* SiBr4 [I-43m], at 2 GPa: rev-vdW-DF2 (remark: doubtful: two programs disagree under rev-vdW-DF2) electron effective mass 1.09 m_0